GaO14P2Sb3 [R-3m, #166] | a fit to the RPA's screening (on r2SCAN's bands) | screening parameter μ: 1.39 Å⁻¹
ISbZn2 [I-42d, #122], Li_Zn | the study of a defect (r2SCAN+rVV10, against HSE06's band edges) | dopant formation energy ΔE_f at E_F = E_VBM + E_g/2: 0.91 eV